| formula | case | method | summed spin population Σρ(C) [electrons] | summed spin population Σρ(Si) [electrons] | summed spin population Σρ(V) [electrons] |
|---|---|---|---|---|---|
| 4H-carborundum | pair made of a vanadium-for-Si substitution and a C vacancy defect, 4H host, C-sublattice h site and Si-sublattice k site, -2 charge state, spin-1/2, near-Cs symmetry | PBEsol on HSE06 geometries | 0.04 | 0.02 | 0.94 |